Computed values

Ga₂SiS (110) (space group I4̄2d, No. 122), 9.8-Å-thick slab / BEEF-vdW / ionization energy 5.41 eV
KAsSeO₆ (112̄0) (space group P312, No. 149), 9.7-Å-thick slab / MS-B86bl / ionization energy 7.10 eV
BeCdHgS3 (space group P3m1), (11-20) surface, 3.9 Å film / r²SCAN / ionization energy 6.34 eV
CdZn₂S₂Se (112̄0) (space group R3m, No. 160), 9.8-Å-thick slab / MVS / ionization energy 6.26 eV
In4GaAs5 (space group I-4), (100) surface, 19.0 Å film / MS0 / ionization energy 4.68 eV
NaC (space group Immm), (010) surface, 13.5 Å film / HSE / ionization energy 6.05 eV
MgMn₂F₆ (0001) (space group R3̄, No. 148), 10.1-Å-thick slab / HSE / ionization energy 7.88 eV
MgH₂OCl₂ (100) (space group Pnma, No. 62), 4.4-Å-thick slab / TASK / ionization energy 7.75 eV
MgBeCd2Te4 (space group Cm), (010) surface, 11.0 Å film / GGA-PBEsol / ionization energy 5.37 eV
Pd₃V₂S₈, P_S defect (3-fold site) in a sheet, dopant: P, 3.12% / r²SCAN (remark: doubtful) / ionization energy 6.07 eV
Sr₂ScNbO₆ (010) (space group P2₁/c, No. 14), 11.4-Å-thick slab / r²SCAN+rVV10 / ionization energy 6.05 eV
AgCuAl₂S₄ (100) (space group I4̄2m, No. 121), 13.3-Å-thick slab / HSE / ionization energy 6.63 eV
Hf2TiS6, sheet / HSE / ionization energy 6.85 eV
AuPS2 (space group Pm), sheet, 1 layer / MS-PBEl (remark: doubtful) / ionization energy 4.83 eV
MgPbSe₂ (100) (space group C2/m, No. 12), 4.0-Å-thick slab / HSE / ionization energy 5.23 eV
SrScIn (space group P4/nmm), (100) surface, 9.8 Å film / rMS-RPBEl / ionization energy 2.94 eV
MgSn₄ZnO₆ (space group Cm, No. 8), 2D slab, 1L / HISS (remark: doubtful) / ionization energy 5.89 eV
PbSnSe₂, Pb_Sn (q = 0) defect in a sheet, 36-atom host supercell / LDA (remark: doubtful) / ionization energy 5.93 eV
Bi₄SeTe₅ (010) (space group C2/m, No. 12), 8.7-Å-thick slab / GGA-PBEsol / ionization energy 4.90 eV
cubic TiAl₃ (111), 4.6-Å-thick slab / HSE / ionization energy 4.57 eV
MgCdZn₃Te₅ (112̄0) (space group R3m, No. 160), 6.6-Å-thick slab / AM05 / ionization energy 5.30 eV
Sc₄GeO₈ (110) (space group C2/m, No. 12), 8.9-Å-thick slab / HSE / ionization energy 6.42 eV
K₂AgNiBr₆ (101̄0) (space group R3̄, No. 148), 6.3-Å-thick slab / GGA-PBEsol / ionization energy 5.94 eV
O′3-type Na₃SbCo₂O₆ (010), 4.5-Å-thick slab / r²SCAN+rVV10 (remark: doubtful: the run may have ended in a false, metastable or unconverged electronic or spin state) / ionization energy 3.75 eV
LuBiO₄ (010) (space group C2/c, No. 15), 5.5-Å-thick slab / r²SCAN / ionization energy 7.18 eV
CuC₄N₂H₄Cl₂ (space group C2/m, No. 12), 2D slab, N = 3 layers / LDA / ionization energy 5.49 eV
SiAs2, sheet / LDA / ionization energy 5.41 eV
As₂O₃, 2D slab / LDA / ionization energy 6.22 eV
SrS₃ (100) (space group Aea2, No. 41), 10.1-Å-thick slab / r²SCAN / ionization energy 4.65 eV
Cs₂PdBi₂ (010) (space group Cmcm, No. 63), 7.6-Å-thick slab / HSE / ionization energy 2.62 eV
PbGeTeO₆ (112̄0) (space group P312, No. 149), 7.7-Å-thick slab / r²SCAN+rVV10 / ionization energy 7.43 eV
HfPt3Se8 (space group C2/m), sheet, 2 layers / r²SCAN+D3(BJ) / ionization energy 5.50 eV